Computed values

* V2MoO8, two-dimensional crystal: r2SCAN (remark: doubtful) average distance between each V atom and its closest neighbour 1.562 Å
* monoclinic MoV3O8 in Cm: PBE average distance between each V atom and its closest neighbour 1.792 Å